Simulation summary

tetragonal BeSiP₂ (I4̄2d), gold atom occupying a beryllium lattice site (AuBe), 1 in 16 / hybrid DFT (HSE06) / calculated widest gap near the Fermi level 1.522 eV / calculated gap between filled and empty levels 0.000 eV
Cu3VS2Te2 (Cmm2), neutral V-on-Te antisite, 32-atom cell / HSEsol / calculated widest gap near the Fermi level 0.866 eV / calculated gap between filled and empty levels 0.866 eV / net spin moment of the cell 5 μB / largest spin moment on one atom 3.177 μB